hybrid DFT (HSE06) run on rutile TiO2 in P42/mnm, Ru_Ti, spin magnetic moments of 3 and 2 μB in charge states +1 and 0, respectively, metastable in charge state +1 (remark: depends on the cell's size; the host also self-traps holes; such energies were too low in their lab check) finished: vertical optical emission energy, defect to valence band, charge 0 before capture = 0.73 eV, vertical absorption energy for exciting a valence band electron to the defect at charge +1 = 2.44 eV
harmonic transition-state theory on optB88-vdW//rev-vdW-DF2 run on reaction IrCp(CO)2* + H* → Ir(CO)2* + CpH* on Ir(211) precovered with 5.5 H per nm², 1.82 nm² surface supercell (remark: the same calculation in rev-vdW-DF2 missed its lab check on clean surfaces' barriers; an adsorbate's ring lies on the surface, and has nearly left its metal; the barrier may be too low, as DFT didn't follow the whole path; only an estimate, as no saddle converged; may be too fast, as any rise to the separated fragments isn't counted) finished: log10 of the forward rate constant in s⁻¹ at 200 °C, per site at unit coverages = 3.5, log10 of the forward rate constant in s⁻¹ at 300 °C, per site at unit coverages = 5.3, log10 of the forward rate constant in s⁻¹ at 400 °C, per site at unit coverages = 6.6
B3LYP-D4/C-PCM run on the aqueous oxidation of the Ge-Si bond of GeH(OH)2-SiH3 (a cluster model of SiGe) by H2O2 with HCl, 3 further explicit waters, etchant at 1 mol/L, its parts already together, multistep oxidation (remark: this method missed its lab check; ωB97M-V's barriers for Ge and SiGe are far above those from measured etch rates) finished: free energy difference at 25 °C between the two points that fix the ωB97M-V barrier (upper minus lower) = 41.4 kJ/mol
hybrid DFT (HSE06) run on an O vacancy with added F near the interface of amorphous Hf0.5Zr0.5O2 on amorphous SiO2, 0.3 Å into the amorphous Hf0.5Zr0.5O2 from interface 1 (remark: one site in one model; not checked against measurements) finished: binding energy of F relative to a free F atom (positive if bound), charge state +1 before and after binding = 6.89 eV, binding energy of F relative to a free F atom (positive if bound), charge state 0 before and after binding = 4.65 eV
PBEsol on HSE06 geometries run on ZrHfO4 in Pc, W_Hf–Al_Hf center, polar orthorhombic phase, Hf and Zr in alternate (001) planes, charge -1, spin 1, about C1 symmetry, nucleus: Zr with 7 O at 2.09 to 2.29 Å, 3.38 Å from the atom with the most spin (remark: hardly checked against measurements for such a metal; the isotropic part lacks core polarization) finished: b(⁹¹Zr) (axial hf coupling, A∥ = a + 2b) = -0.61 MHz
hybrid DFT (HSE06) run on β-Ga2O3, Os_Ga, Ga site in a shell of 6 O, mean radius 2.00 Å, charge states +2 and +1 with net moments of 3 μB and 2 μB respectively (remark: the host also self-traps holes; such values missed their lab check) finished: emission linewidth at 0 K for hole capture by the +1 charge state = 0.52 eV
DD-r2SCAN run on wurtzite AlN, Ge_Al–Ca_Al center, most stable configuration of each charge state (remark: not checked against measurements) finished: minimum principal component of the elastic dipole tensor for q = 0 (positive = expansive) = 14.4 eV, intermediate eigenvalue of the elastic dipole tensor in charge state 0 (positive for lattice expansion) = 18.2 eV, highest principal component of the elastic dipole tensor, P_max (charge state 0, positive for expansion of the host) = 19.9 eV
HSE06 ΔSCF on r2SCAN geometries run on a-In–Ga–Zn–O with cation ratio In:Ga:Zn = 1:1:2, Ga atom (neighbours O at 1.87, 1.89, 1.91 and 2.17 Å; H at 1.69 Å; nearest metal Zn at 2.93 Å; 1.69 Å from the defect) at an O vacancy with one H 2.4 Å away (charge -1; as H on metal; the missing O was bonded to 1 In, 1 Ga and 2 Zn; the metals nearest to the vacant site are Zn at 1.5 Å, Zn at 1.6 Å, In at 2.0 Å, Ga at 3.0 Å and Ga at 3.6 Å) (remark: not checked against measurements; a learned potential made the glass; it may ionize in a larger cell; metals trap two of the electrons, and in HSE06 such forms are almost never as stable as charge +1; includes a lasting rearrangement of the glass; without the cell's charged background, about 0.2 eV higher per unit of positive charge) finished: ΔBE(Ga 2p) relative to the Ga mean in the defect-free film = -0.29 eV
r2SCAN+rVV10 run on Ge(110), with one H on each top Ge atom, after replacing 8.8 H per nm² by Br, 1.36 nm² cell (remark: a rebuilt layer, which a real surface needn't reach) finished: mean net atomic charge (Bader) of added Br with 1 Ge neighbors = -0.42 e, mean Br-Ge bond distance for added Br coordinated to 1 Ge = 2.313 Å
r2SCAN on r2SCAN+rVV10 geometries run on unsupported 6-cation-layer ZrO2 (001) slab cleaved from the antipolar Pbca phase, indexed on a 10.1 × 5.3 × 5.1 Å cell, bare, doped with 2 N for O and 1 O vacancy per 53 Å² cell, dopants in the outermost cation layer (remark: not checked against measurements; includes a lasting rearrangement of the host) finished: dissolution energy of N from NH3 with formation of H2O = 2.529 eV per N, doping-induced change in the vacuum level difference (dopant-side surface minus opposite surface) = 0.32 eV
PBEsol ΔSCF on r2SCAN+rVV10 geometries run on Mo(110) surface with a 1/2 ML (2×1) oxygen overlayer in threefold sites, C atom (bonded to H and 2 C, and to 2 Mo of the surface) of intact adsorbed (benzene)(1,3-cyclohexadiene)ruthenium, adsorbed at an areal density of 0.89/nm² (remark: not checked against measurements; partly dissociated, with a bond stretched by over 18%; at best metastable, as a reacted form is lower) finished: core-level C 1s binding-energy shift (relative to C bonded to H, 2 C and Ru in gaseous Ru(C6H6)(chd), a mean over 6 such atoms, after adding the adsorbate-free surface's work function) = -1.02 eV
DFT (r2SCAN) run on AlPt in P213, unsupported 3.1-nm-thick nanosheet with (110) faces, made, 54-atomic-layer slab, both surfaces Al-terminated and cut 0.65 Å above the next Al/Pt layer, T = 300 K, transport along [001], projected onto atomic spheres finished: relative contribution of atomic layer 13 from the top (aluminum) to the ballistic conductance = 0.3 %, layer-resolved ballistic conductance fraction (layer 14 from the top, mixed Al–Pt plane) = 2.3 %, relative contribution of atomic layer 15 from the top (platinum) to the ballistic conductance = 2.1 %, relative contribution of atomic layer 16 from the top (platinum) to the ballistic conductance = 1.9 %, layer-resolved ballistic conductance fraction (layer 17 from the top, mixed Al–Pt plane) = 2.1 %, relative contribution of atomic layer 18 from the top (aluminum) to the ballistic conductance = 0.2 %